monoclinic HfO₂, complex of a N substitutional on O and a S substitutional on O (N(O)–S(O))
functional: r²SCAN
remark: N_O–S_O(+7) has rearranged away from the named sites; N_O–S_O(+7) may not be converged; the host may rearrange around N_O(+3); a level of N_O–S_O may be missing
E_bind for (N(O)-S(O))⁷⁺ from N(O)³⁺ + S(O)⁴⁺ (energy cost of separating the pair): 1.23 eV